Calculated properties

the study of doping limits (r2SCAN, against HSE06's band edges) gives InSbS$_3$ [Pnma, No. 62] an n-type dopability limit below the conduction-band minimum (CBM) of 0.26 eV and a p-type Fermi-level pinning energy above the valence-band maximum of 0.80 eV.